DFT results

Formula  Symmetry  Case  Functional  Remark  Result
Co3(AsO4)2  P-1, triclinic  -  r2SCAN+U  the crystal is unstable  O2 release energy 3.42 eV per molecule
Fe2AlO4 spinel  Fd-3m, cubic  -  r2SCAN+U  the crystal is unstable  O2 release energy 5.34 eV per molecule
CaBiO(PO4)  P-1  -  r2SCAN+rVV10  -  O2 release energy 4.72 eV per molecule; first-step weight loss due to O2 release 2.1 %
Ra6Bi2O11  C2/c, monoclinic  -  DFT (r2SCAN)  -  O2 release energy 3.53 eV per molecule; first-step weight loss due to O2 release 1.6 %
thortveitite-type Co2As2O7  -  -  r2SCAN+U  the crystal is unstable  O2 release energy 2.61 eV per molecule
Sn4O(PO4)2  I-42m  -  r2SCAN+rVV10  the crystal is unstable  O2 release energy 2.32 eV per molecule
AcCoO3  Pm-3m, cubic  species: O2, start: crystal  r2SCAN+U  the crystal is unstable  O2 release energy 4.10 eV per molecule